Simulation summary

1. tetragonal LaSc2Ga3 (space group P4/mmm), biaxially strained by +1.6% in the (001) plane: PBEsol electronic DOS in a window of about ±0.2 eV centered on the Fermi energy 0.514 states/eV per atom, E_strain 3.147 meV atom⁻¹, mean in-plane normal stress in the tension-positive convention 1.510 GPa
2. 3R-TaS2 (space group R3m), +1% biaxial strain in the (0001) plane: r2SCAN+D3(BJ) electronic DOS in a window of about ±0.2 eV centered on the Fermi energy 0.774 states/eV per atom, mean Fermi velocity ⟨vF⟩ 2.593 10⁵ m/s, E_strain 3.346 meV atom⁻¹, mean in-plane normal stress in the tension-positive convention 2.707 GPa
3. trigonal Sn3S5Te (space group P3m1): optB88-vdW electronic DOS in a window of about ±0.2 eV centered on the Fermi energy 0.215 states/eV per atom
4. orthorhombic LaYRu2Co2B4 (space group C222): BEEF-vdW electronic DOS in a window of about ±0.2 eV centered on the Fermi energy 0.301 states/eV per atom